DFT results

- ZrMn₂B₂C (Cmmm): PBE E_form -0.47 eV per atom
- SrH₂ (Fm3̄m): r2SCAN crystal density 2.96 g/cm3, ΔE vs. competing phases 28 meV atom⁻¹, cohesive energy 2.79 eV per atom [expt.: SrH2 (Pnma): cohesive energy 2.69 eV per atom; SrH2 (distorted PbCl2 type, Pnma): density 3.27 g/cm³]
- CsAcNb2O7 (P4/mmm): HSE06 calculated band gap 3.16 eV
- Mn₂Os (Cmcm): r2SCAN calculated band gap 0.00 eV